| compound | symmetry | system | functional | D(E) averaged from about 0.4 eV below to about 0.4 eV above EF [states/eV per atom] |
|---|---|---|---|---|
| PdNiSi | P31m, trigonal | - | r2SCAN | 0.240 |
| La2MgIn9 | P-3m1, trigonal | neutral La_i center, simulation box of 36 atoms | r2SCAN | 0.482 |